{"compound": "SnTiNb2S8", "space_group": "C2", "system": "sheet, 1 layer", "method": "r2SCAN+SOC", "WF [eV]": 5.56}
{"compound": "Mn2FeCo5Ni12", "space_group": "Pm", "method": "PBEsol", "electronic DOS in a window of about ±0.4 eV centered on the Fermi energy [states/eV per atom]": 1.120, "spin polarization near EF [%]": -42.62, "largest atomic spin magnetic moment [μ_B]": 3.012, "formation energy referenced to the P21/m phases of MnFe3Ni6 and MnCo3Ni6 [meV atom⁻¹]": -1.899}
{"compound": "In4S2Se3Te", "system": "neutral Se vacancy (site 2 of 3) in a sheet, 20-atom cell", "method": "HSE06", "vertical distance between the top and bottom atoms [angstrom]": 6.932, "average outward displacement of the defect's nearest neighbors [angstrom]": -0.103, "largest displacement of a host atom [angstrom]": 0.506}
{"compound": "NiFe", "system": "(110)-oriented film, around 9 Å thick, {100} surface in the parent cubic setting, substitutional Cu on the outermost Fe sites", "method": "PBEsol", "net magnetic moment μ [μ_B/atom]": 1.08}
{"compound": "CrFe4Rh", "space_group": "F-43m", "system": "neutral missing rhodium atom, 24-atom supercell", "method": "HSE06", "electronic DOS in a window of about ±0.4 eV centered on the Fermi energy [states/eV per atom]": 0.472, "spin polarization near EF [%]": -41.58, "total spin moment ms of the cell [μ_B]": 65.49, "largest atomic spin magnetic moment [μ_B]": 3.714}
{"compound": "Fr5Br2I3", "space_group": "C2/m", "system": "(110) surface, 10.1 Å film", "method": "HSE12", "E_vac − E_VBM [eV]": 6.00}
{"compound": "ordered Ba0.75Ca0.25", "space_group": "P-6m2", "system": "(11-20) surface, 4.2 Å slab", "method": "HSEsol", "computed band gap [eV]": 0.00}
{"compound": "Ga3Al2As2Sb3", "space_group": "I-4m2", "system": "(100) surface, 6.3 Å slab", "method": "HLE17", "remark": "doubtful: the cells may differ in a second way, such as a distortion that only some of them made, so their differences needn't come from the stated change", "conduction band minimum below the vacuum level [eV]": 5.22}
{"compound": "TiW2NbSe8", "space_group": "P-6m2", "system": "neutral W vacancy, 36-atom cell", "method": "rVV10", "electronic DOS in a window of about ±0.4 eV centered on the Fermi energy [states/eV per atom]": 0.620}
{"compound": "Fr2Pd3Te4", "space_group": "Fmmm", "system": "(110) surface, 11.9 Å slab", "method": "r²SCAN", "remark": "doubtful: the gap is so narrow that the bands may be crossed or inverted", "computed band gap [eV]": 0.12}
{"compound": "V5Mo2", "system": "(100)-oriented film, ~9 Å thick ({332} of the parent cubic lattice)", "method": "LDA", "WF [eV]": 4.10}
{"compound": "Y2Pt6P", "space_group": "R-3m", "system": "(0001) surface, 22.7 Å slab", "method": "PBEsol", "WF [eV]": 4.83}
{"compound": "Ag2LiPO4", "space_group": "I-4", "method": "r²SCAN", "ΔHf [eV/atom]": -1.72}
{"compound": "ScIrGa", "space_group": "Pnma", "system": "(100) surface, 9.5 Å film", "method": "optB86b-vdW", "electronic DOS in a window of about ±0.2 eV centered on the Fermi energy [states/eV per atom]": 0.652}
{"compound": "NaSrAs", "space_group": "F-43m", "method": "SOGGA", "εs": 10.3}
{"compound": "TiCoGe", "space_group": "Pnma", "method": "r²SCAN", "electronic DOS in a window of about ±0.4 eV centered on the Fermi energy [states/eV per atom]": 0.710}
{"compound": "Ca2ZnNAs", "space_group": "P21/m", "system": "(010) surface, 5.7 Å slab", "method": "HSE06", "computed smallest direct gap [eV]": 1.593}
{"compound": "RbPt2Se3", "space_group": "R-3m", "system": "substitutional bromine impurity at the selenium site, 1/12 substitution", "method": "optB86b-vdW", "remark": "doubtful: it includes the strain energy of another functional's geometry", "substitution energy E_sub [eV]": 0.45}
{"compound": "manganese gallate", "space_group": "C2/m", "system": "(110) surface, 8.6 Å slab", "method": "r²SCAN", "remark": "not the ground state", "net magnetic moment μ [μ_B/atom]": 0.71}
{"compound": "TiV3B4", "space_group": "Cm", "method": "MACE-MPA-0 (machine-learned potential)", "speed of sound (shear waves, polycrystal) [km/s]": 5.986, "θD from elastic constants [K]": 932.2}
{"compound": "In4AlGaP4Sb2", "space_group": "Cm", "method": "PBEsol", "remark": "doubtful: it relaxed to a cell whose proportions differ from the given one's by over 8%", "volume per atom [Å3/atom]": 26.3}
{"compound": "Ti3Ir2Ge3", "space_group": "P-62m", "method": "LDA", "electronic DOS in a window of about ±0.4 eV centered on the Fermi energy [states/eV per atom]": 0.620}
{"compound": "Ir3Co", "space_group": "P-6m2", "system": "(11-20) surface, 6.7 Å slab", "method": "PBEsol", "electronic DOS in a window of about ±0.2 eV centered on the Fermi energy [states/eV per atom]": 1.601, "spin polarization near EF [%]": -11.88, "largest atomic spin magnetic moment [μ_B]": 1.822}
{"compound": "CaScPt2Al", "space_group": "I-4m2", "system": "(100) surface, 6.2 Å slab", "method": "r2SCAN+SOC", "computed band gap [eV]": 0.00}
{"compound": "V2CrGaO6", "space_group": "R3", "system": "substitutional lead impurity at the vanadium site (site 1 of 2), 1/8 substitution", "method": "HSE06", "computed E_LUMO − E_HOMO [eV]": 0.937, "total spin moment ms of the cell [μ_B]": 1, "largest atomic spin magnetic moment [μ_B]": 2.546}
{"compound": "Ta4MoVC6", "space_group": "C2/m", "system": "(110) surface, 8.8 Å slab", "method": "r²SCAN", "electronic DOS in a window of about ±0.2 eV centered on the Fermi energy [states/eV per atom]": 0.464}
{"compound": "TiCoPtGa", "space_group": "I-4m2", "system": "(100) surface, 9.6 Å slab", "method": "PBEsol", "WF [eV]": 4.38}
{"compound": "CdSb2O6", "space_group": "P-31m", "system": "substitutional molybdenum impurity at the antimony site, 1/6 substitution", "method": "r²SCAN", "substitution energy E_sub [eV]": -0.92}
{"compound": "hexagonal magnesium diboride", "system": "substitutional beryllium impurity at the magnesium site, 1/24 substitution", "method": "MS-B86bl", "electronic DOS in a window of about ±0.4 eV centered on the Fermi energy [states/eV per atom]": 0.200}
{"compound": "Pt2Ni3", "space_group": "I4/mmm", "system": "(110) surface, 3.8 Å slab", "method": "HSEsol", "remark": "doubtful: the cells may be in different spin or electronic states, so their differences needn't come from the stated change", "electronic DOS in a window of about ±0.2 eV centered on the Fermi energy [states/eV per atom]": 0.318, "spin polarization near EF [%]": -34.43, "largest atomic spin magnetic moment [μ_B]": 1.291}
{"compound": "Zr2RuGa3", "space_group": "P63/mmc", "system": "(10-10) surface, 9.0 Å slab", "method": "vdW-DF3-opt2", "WF [eV]": 3.90}
{"compound": "YAgAl", "space_group": "P-6m2", "system": "(11-20) surface, 4.6 Å slab", "method": "r2SCAN+D3(BJ)-ATM", "remark": "doubtful: the cells may differ in a second way, such as a distortion that only some of them made, so their differences needn't come from the stated change", "surface energy σ [J/m2]": 1.50}